Calculated properties

We ran r²SCAN on BaLa$_{2}$Te$_{4}$ (Pnma, No. 62) and found that its shear modulus is 18 GPa and its modulus of elasticity is 45 GPa.